Relaxed structures from a DFT study of As on Al's site at the As core of the 90° Shockley partial in AlAs (F-43m)

They can include metastable forms and reference structures, such as a clean host or a free molecule. Learned potentials proposed many of the starting structures, and made any amorphous part.

The defect in the dipole's cell (Al287As289, charge -1, net moment 1 μB), relaxed in r2SCAN:
576
Lattice="19.6482 -19.728 0.0167 22.0094 19.728 -0.0284 0 0 16.0645" pbc="T T T"
Al 22.745 -16.026 0.041
As 15.684 -13.559 0.041
As 22.637 -13.566 0.024
Al 18.01 -12.736 0.034
Al 24.925 -12.708 0.006
As 10.996 -10.289 0.045
As 17.978 -10.272 0.022
Al 20.301 -9.451 0.012
Al 13.326 -9.437 0.021
As 20.335 -6.988 0.004
Al 15.715 -6.15 0.008
Al 8.614 -6.132 0.034
As 8.523 -3.675 0.037
As 36.231 -3.745 0.013
Al 3.821 -2.869 0.041
Al 35.812 0.348 0.018
As 35.482 2.819 0.036
As 7.638 2.874 -0.006
Al 37.796 3.705 0.03
Al 16.693 3.766 -0.01
As 30.66 6.1 0.028
As 16.757 6.209 -0.007
As 23.638 6.175 -0.012
Al 33.003 6.941 0.033
Al 19.051 7.018 -0.01
Al 25.97 6.985 -0.005
As 26.002 9.45 0.002
As 19.062 9.472 -0.003
Al 14.456 10.226 0.003
Al 21.365 10.291 -0.003
Al 28.331 10.273 0.015
As 14.42 12.668 0.032
As 21.321 12.75 0.006
As 28.302 12.739 0.009
Al 16.695 13.532 -0.003
Al 23.631 13.567 0.006
As 23.518 16.025 0.012
Al 18.849 16.847 0.019
As 20.449 -16.856 0.052
Al 31.829 -3.076 0.109
As 3.463 -0.42 0.115
As 38.179 -0.424 0.07
Al 1.133 0.417 0.077
Al 7.943 0.399 0.056
Al 30.652 3.612 0.051
Al 13.98 0.619 0.251
As 32.242 -0.691 0.438
Al 11.659 0.606 1.368
As 34.346 -0.483 1.833
As 12.261 -3.582 1.87
As 28.769 -0.484 1.891
Al 24.375 0.425 1.907
As 10.977 2.932 1.927
As 19.18 -13.558 2.041
As 26.071 -13.53 1.997
Al 21.492 -12.738 2.03
As 14.476 -10.293 2.036
As 21.45 -10.279 2.018
As 28.335 -10.285 1.987
Al 16.811 -9.454 2.032
Al 23.757 -9.452 2.01
Al 30.651 -9.531 1.992
Al 9.833 -9.411 2.049
As 30.63 -7.103 1.984
As 16.852 -6.983 2.028
As 23.777 -6.996 2
As 9.844 -6.916 2.039
Al 19.189 -6.161 2.014
Al 26.087 -6.193 1.988
Al 12.193 -6.066 1.967
As 19.325 -3.697 2.012
As 26.17 -3.732 1.973
Al 21.664 -2.858 1.987
Al 28.476 -2.944 1.966
Al 35.036 -2.872 1.973
Al 14.702 -2.817 1.989
As 22.019 -0.407 1.969
Al 17.545 0.414 2.024
Al 39.333 0.441 2.037
As 4.239 2.866 2.028
As 17.772 2.876 1.998
As 24.698 2.876 1.97
Al 34.203 3.499 2.039
Al 20.073 3.715 1.995
Al 27.069 3.669 1.973
Al 6.501 3.751 1.979
Al 13.242 3.797 1.968
As 34.165 6.026 2.044
As 27.146 6.142 1.995
As 13.302 6.233 1.996
As 20.178 6.176 1.998
Al 8.72 7.005 1.956
Al 15.608 6.998 2.001
Al 22.49 7.004 1.999
Al 29.493 6.954 2.035
As 15.612 9.442 2.01
As 29.518 9.441 2.023
As 22.522 9.467 2.006
Al 17.902 10.279 2.005
Al 24.841 10.289 2.01
As 17.855 12.736 2.006
As 24.812 12.753 2.016
Al 20.149 13.563 2.013
Al 27.135 13.588 2.021
As 20.03 16.023 2.019
Al 22.324 16.849 2.018
As 22.002 19.305 2.042
As 16.993 -16.84 2.057
Al 19.307 -16.015 2.058
Al 14.48 -12.78 2.05
Al 32.918 -6.303 2.074
As 5.038 -3.675 2.054
Al 7.365 -2.797 2.08
As 15.273 -0.423 2.062
Al 4.668 0.421 2.09
As 31.765 2.736 2.098
As 32.846 -3.879 2.156
As 7.044 -0.347 2.2
Al 31.049 0.347 2.275
As 11.8 -0.392 3.682
Al 11.205 -2.763 3.939
As 35.931 0.343 3.937
Al 27.689 0.401 3.87
As 22.638 -13.569 4.038
Al 18.017 -12.741 4.049
Al 24.936 -12.745 4.022
As 10.996 -10.291 4.05
As 17.981 -10.279 4.036
As 24.886 -10.294 4.015
Al 20.303 -9.456 4.026
Al 27.189 -9.499 3.999
Al 13.317 -9.409 4.032
As 27.178 -7.06 3.995
As 20.337 -6.995 4.017
As 13.337 -6.918 4.007
Al 29.494 -6.343 3.991
Al 22.652 -6.163 4.006
Al 15.695 -6.125 4.034
Al 8.688 -6.015 4.05
As 29.476 -3.927 3.957
As 15.8 -3.657 4.038
As 22.772 -3.703 3.995
As 36.244 -3.674 3.98
Al 25.089 -2.881 3.979
Al 18.182 -2.85 4.017
As 3.461 -0.422 4.049
As 25.384 -0.425 3.957
Al 14.096 0.392 4.037
Al 20.916 0.427 4.009
As 28.214 2.829 4.003
As 14.331 2.866 3.961
As 21.212 2.882 3.997
As 7.575 3.011 4.013
Al 16.627 3.695 3.997
Al 23.544 3.711 3.985
Al 9.876 3.783 3.958
As 9.867 6.229 3.958
As 16.725 6.156 4.007
As 23.653 6.177 3.999
Al 32.997 6.941 4.032
Al 12.164 7.02 3.999
Al 19.025 6.99 4.005
Al 25.985 6.996 4.002
As 12.157 9.456 3.999
As 19.048 9.451 4.009
As 26.026 9.47 4.013
Al 14.468 10.23 4.022
Al 21.353 10.279 4.013
Al 28.358 10.313 4.025
As 14.447 12.668 4.047
As 21.311 12.739 4.019
As 28.364 12.801 4.022
Al 16.705 13.575 4.003
Al 23.621 13.559 4.021
As 23.501 16.018 4.026
Al 18.883 16.85 4.036
As 20.455 -16.849 4.068
Al 22.757 -16.025 4.055
As 15.689 -13.574 4.058
As 8.72 -3.499 4.058
Al 3.799 -2.875 4.052
As 18.576 -0.407 4.07
As 38.359 -0.384 4.139
Al 1.143 0.426 4.051
As 35.526 2.841 4.087
Al 30.628 3.611 4.089
Al 37.866 3.696 4.052
As 30.652 6.097 4.062
Al 31.698 -3.055 4.162
Al 8.061 0.612 4.29
As 31.2 -0.63 4.598
Al 10.381 0.602 5.395
As 28.916 -0.628 5.716
As 10.991 2.936 5.944
As 26.072 -13.527 6.044
Al 21.495 -12.738 6.048
As 14.494 -10.257 6.038
As 21.448 -10.28 6.037
As 28.343 -10.277 6.007
Al 23.754 -9.456 6.02
Al 30.653 -9.498 6.023
Al 16.827 -9.441 6.042
As 30.643 -7.061 6.021
As 16.865 -6.979 6.029
As 23.77 -7.002 6.015
Al 19.199 -6.159 6.025
Al 26.081 -6.213 6.004
Al 12.19 -6.066 6.035
As 26.149 -3.761 5.99
As 5.014 -3.705 6.049
As 19.332 -3.701 6.014
As 12.25 -3.577 6.033
Al 28.464 -3.042 5.956
Al 21.668 -2.863 6.007
Al 35.132 -2.912 6.016
Al 7.328 -2.814 6.049
As 22.024 -0.415 6.011
As 34.866 -0.41 6.013
Al 24.34 0.44 5.981
As 17.749 2.871 6.01
As 24.682 2.888 6
Al 13.276 3.731 5.978
Al 20.063 3.703 6.002
Al 27.041 3.699 5.992
Al 6.501 3.752 6.046
As 34.21 6.146 6.043
As 13.299 6.184 5.993
As 20.173 6.168 6.009
As 27.137 6.164 6.017
Al 8.725 7.006 5.978
Al 15.598 6.987 6.015
Al 22.488 6.994 6.007
As 15.609 9.436 6.03
As 22.518 9.457 6.017
As 29.514 9.454 6.038
Al 17.899 10.28 6.011
Al 24.838 10.275 6.021
As 17.855 12.74 6.008
As 24.802 12.738 6.026
Al 20.154 13.561 6.03
Al 27.123 13.567 6.025
As 20.042 16.022 6.041
Al 22.339 16.853 6.042
As 17.002 -16.829 6.111
Al 19.316 -16.009 6.084
As 19.182 -13.553 6.062
Al 14.523 -12.728 6.064
Al 9.833 -9.414 6.055
As 9.844 -6.92 6.054
Al 32.943 -6.274 6.065
As 32.906 -3.836 6.11
Al 14.663 -2.793 6.065
As 6.765 -0.414 6.12
Al 4.494 0.411 6.095
Al 17.378 0.423 6.064
Al 39.438 0.467 6.147
As 4.228 2.873 6.054
As 31.941 2.852 6.111
Al 34.284 3.676 6.115
Al 29.483 6.972 6.052
As 22.098 19.318 6.066
As 14.994 -0.347 6.185
Al 32.522 0.462 6.315
As 10.23 -0.409 7.692
Al 27.946 0.403 7.85
Al 10.84 -2.789 7.949
As 25.55 -0.418 7.917
Al 24.931 -12.704 8.039
As 24.896 -10.257 8.031
Al 27.206 -9.467 8.015
Al 20.305 -9.447 8.046
As 13.367 -6.958 8.022
As 20.337 -6.984 8.037
As 27.212 -7.018 8.014
Al 22.657 -6.158 8.025
Al 29.521 -6.241 8.024
Al 15.715 -6.148 8.039
As 29.562 -3.794 7.997
As 15.848 -3.692 8.03
As 22.785 -3.694 8.015
As 36.257 -3.74 8.034
Al 18.206 -2.866 8.027
Al 25.109 -2.864 7.993
As 18.579 -0.423 8.018
Al 20.895 0.43 8.001
As 28.251 2.849 7.973
As 7.638 2.875 8.027
As 21.198 2.884 8.013
As 14.412 3.017 8.012
Al 23.53 3.716 8.007
Al 9.892 3.766 7.957
Al 16.693 3.766 8.021
As 9.862 6.21 7.981
As 16.758 6.209 8.024
As 23.638 6.176 8.021
Al 12.168 6.987 8.001
Al 19.05 7.022 8.018
Al 25.971 6.986 8.028
As 12.159 9.427 8.003
As 19.061 9.477 8.021
As 26.002 9.451 8.035
Al 14.457 10.238 8.037
Al 21.367 10.29 8.027
Al 28.331 10.273 8.048
As 21.323 12.748 8.036
As 28.302 12.74 8.041
Al 16.706 13.535 8.023
Al 23.633 13.565 8.038
As 23.523 16.023 8.047
As 20.458 -16.852 8.095
Al 22.752 -16.022 8.078
As 22.643 -13.561 8.058
As 15.691 -13.546 8.081
Al 18.018 -12.728 8.072
As 10.994 -10.277 8.069
As 17.982 -10.265 8.056
Al 13.327 -9.432 8.051
Al 8.613 -6.131 8.065
As 8.522 -3.674 8.069
Al 31.856 -3.005 8.146
Al 3.826 -2.87 8.074
As 38.276 -0.42 8.085
Al 1.17 0.423 8.127
Al 7.941 0.399 8.089
Al 35.95 0.397 8.089
As 35.498 2.843 8.096
Al 30.648 3.621 8.096
Al 37.814 3.723 8.085
As 30.659 6.108 8.059
Al 32.998 6.957 8.058
As 14.425 12.684 8.067
Al 18.879 16.845 8.051
As 3.489 -0.42 8.152
Al 13.98 0.619 8.283
As 32.287 -0.633 8.464
Al 11.659 0.606 9.399
As 12.26 -3.581 9.902
As 28.798 -0.48 9.922
Al 24.376 0.426 9.939
As 26.074 -13.527 10.031
As 28.342 -10.278 10.019
Al 30.658 -9.52 10.024
Al 23.759 -9.45 10.042
As 30.646 -7.09 10.017
As 23.782 -6.993 10.032
Al 19.191 -6.157 10.046
Al 26.091 -6.189 10.019
Al 12.193 -6.065 9.998
As 19.325 -3.694 10.044
As 26.18 -3.728 10.003
Al 21.664 -2.856 10.019
Al 28.489 -2.94 9.995
Al 14.701 -2.817 10.021
As 34.766 -0.51 9.995
As 22.02 -0.405 10.002
As 10.977 2.932 9.959
As 17.772 2.876 10.029
As 24.698 2.878 10.003
Al 20.072 3.718 10.026
Al 27.07 3.67 10.007
Al 6.503 3.753 10.014
Al 13.242 3.797 9.999
As 27.147 6.144 10.028
As 13.302 6.233 10.027
As 20.177 6.18 10.028
Al 8.723 7.01 9.989
Al 15.607 6.998 10.031
Al 22.489 7.006 10.031
As 15.613 9.442 10.039
As 22.521 9.468 10.039
Al 17.904 10.276 10.033
Al 24.841 10.289 10.044
As 17.859 12.73 10.036
Al 20.152 13.558 10.046
As 16.992 -16.843 10.108
Al 19.301 -16.015 10.098
As 19.183 -13.556 10.076
Al 14.481 -12.761 10.087
Al 21.494 -12.737 10.064
As 14.478 -10.278 10.067
As 21.453 -10.277 10.051
Al 9.832 -9.408 10.08
Al 16.814 -9.446 10.065
As 16.854 -6.977 10.06
As 9.844 -6.914 10.07
Al 32.929 -6.264 10.108
As 5.037 -3.676 10.09
Al 35.142 -2.915 10.062
Al 7.364 -2.799 10.115
As 15.273 -0.422 10.094
Al 4.671 0.422 10.136
Al 17.544 0.415 10.056
Al 39.351 0.428 10.104
As 31.778 2.759 10.136
As 4.242 2.867 10.066
Al 34.213 3.566 10.096
As 34.156 6.072 10.062
Al 29.494 6.954 10.072
As 29.518 9.442 10.056
As 24.811 12.753 10.051
Al 27.135 13.588 10.055
As 20.038 16.014 10.055
Al 22.327 16.849 10.053
As 22.021 19.306 10.072
As 32.891 -3.829 10.185
As 7.047 -0.348 10.237
Al 31.078 0.368 10.305
As 11.799 -0.392 11.714
Al 27.696 0.403 11.895
As 24.885 -10.295 12.047
Al 27.189 -9.499 12.03
As 27.179 -7.061 12.026
As 20.338 -6.993 12.049
As 13.337 -6.913 12.04
Al 29.495 -6.345 12.021
Al 22.653 -6.162 12.037
As 29.486 -3.93 11.983
As 22.773 -3.702 12.025
Al 25.09 -2.88 12.006
Al 11.205 -2.763 11.972
Al 18.181 -2.848 12.049
As 25.389 -0.424 11.985
Al 20.915 0.429 12.041
Al 35.874 0.403 11.986
As 28.216 2.83 12.036
As 14.331 2.865 11.993
As 21.211 2.884 12.029
As 7.576 3.009 12.046
Al 16.627 3.694 12.029
Al 23.543 3.713 12.017
Al 9.876 3.781 11.99
As 9.865 6.226 11.991
As 16.725 6.155 12.038
As 23.652 6.178 12.032
Al 12.162 7.016 12.03
Al 19.024 6.99 12.036
Al 25.985 6.997 12.035
As 19.047 9.449 12.042
As 12.153 9.45 12.031
As 26.026 9.47 12.046
Al 21.352 10.279 12.047
As 20.452 -16.855 12.104
Al 22.753 -16.028 12.09
As 15.69 -13.56 12.088
As 22.636 -13.571 12.071
Al 18.013 -12.736 12.081
Al 24.934 -12.746 12.054
As 10.994 -10.282 12.083
As 17.983 -10.274 12.068
Al 20.304 -9.454 12.058
Al 13.317 -9.403 12.066
Al 15.696 -6.122 12.067
Al 8.688 -6.017 12.085
As 15.8 -3.655 12.071
As 36.27 -3.75 12.07
As 8.72 -3.501 12.092
Al 3.794 -2.875 12.089
As 3.451 -0.423 12.09
As 18.575 -0.405 12.103
As 38.228 -0.417 12.093
Al 1.125 0.417 12.1
Al 14.095 0.392 12.069
As 35.483 2.852 12.086
Al 30.634 3.606 12.133
Al 37.804 3.705 12.076
As 30.653 6.096 12.098
Al 32.995 6.953 12.069
Al 14.463 10.222 12.051
Al 28.359 10.313 12.059
As 14.442 12.655 12.073
As 21.309 12.738 12.056
As 28.364 12.8 12.056
Al 16.712 13.529 12.053
Al 23.617 13.56 12.056
As 23.497 16.018 12.065
Al 18.879 16.854 12.064
Al 31.708 -3.055 12.193
Al 8.061 0.61 12.327
As 31.2 -0.633 12.637
Al 10.381 0.6 13.43
As 28.914 -0.631 13.743
As 28.338 -10.284 14.039
As 23.767 -7.006 14.046
Al 26.078 -6.217 14.034
As 26.145 -3.764 14.017
As 19.332 -3.701 14.046
Al 28.459 -3.046 13.974
Al 21.668 -2.863 14.037
As 34.836 -0.456 13.995
As 22.023 -0.415 14.041
Al 24.339 0.44 14.007
As 10.991 2.935 13.976
As 17.748 2.872 14.042
As 24.681 2.888 14.031
Al 13.277 3.729 14.011
Al 20.062 3.704 14.034
Al 27.04 3.698 14.023
As 13.297 6.18 14.025
As 20.172 6.168 14.042
As 27.138 6.163 14.049
Al 8.722 7.001 14.01
Al 15.597 6.982 14.047
Al 22.487 6.994 14.04
As 16.971 -16.85 14.12
Al 19.287 -16.026 14.109
As 19.173 -13.565 14.091
As 26.068 -13.53 14.077
Al 14.515 -12.726 14.091
Al 21.485 -12.746 14.08
As 14.493 -10.255 14.071
As 21.443 -10.285 14.068
Al 23.75 -9.46 14.052
Al 30.648 -9.508 14.055
Al 9.835 -9.418 14.094
Al 16.826 -9.441 14.074
As 30.633 -7.074 14.052
As 16.865 -6.979 14.061
As 9.845 -6.922 14.089
Al 32.935 -6.299 14.092
Al 19.199 -6.159 14.056
Al 12.19 -6.066 14.069
As 32.895 -3.87 14.139
As 5.013 -3.706 14.083
As 12.251 -3.577 14.066
Al 35.109 -2.917 14.06
Al 7.327 -2.815 14.083
Al 14.663 -2.793 14.098
Al 4.488 0.409 14.131
Al 17.377 0.424 14.097
Al 39.316 0.42 14.119
As 31.949 2.825 14.147
As 4.228 2.871 14.087
Al 6.499 3.75 14.079
Al 34.287 3.683 14.101
As 34.202 6.152 14.079
Al 29.486 6.971 14.086
As 15.607 9.429 14.059
As 22.517 9.457 14.051
As 29.515 9.453 14.072
Al 17.901 10.265 14.052
Al 24.837 10.275 14.054
As 17.859 12.718 14.061
As 24.801 12.737 14.059
Al 20.148 13.564 14.065
Al 27.122 13.567 14.058
As 20.03 16.023 14.079
Al 22.322 16.857 14.077
As 22.022 19.316 14.096
As 6.761 -0.415 14.156
As 14.993 -0.347 14.218
Al 32.559 0.421 14.343
As 10.232 -0.41 15.726
As 25.543 -0.421 15.945
Al 27.934 0.404 15.878
Al 27.2 -9.474 16.047
As 27.201 -7.027 16.046
As 29.529 -3.808 16.026
As 22.783 -3.697 16.045
Al 25.107 -2.867 16.023
Al 10.841 -2.79 15.982
Al 20.896 0.429 16.032
As 28.25 2.847 16.004
As 21.197 2.883 16.046
As 14.412 3.017 16.046
Al 23.529 3.715 16.039
Al 9.892 3.764 15.99
As 9.86 6.207 16.013
Al 12.166 6.982 16.033
As 12.156 9.42 16.036
As 24.889 -10.262 16.063
As 13.366 -6.962 16.056
Al 29.508 -6.255 16.053
Al 22.654 -6.161 16.057
As 15.848 -3.693 16.062
Al 18.206 -2.867 16.059
As 18.579 -0.424 16.05
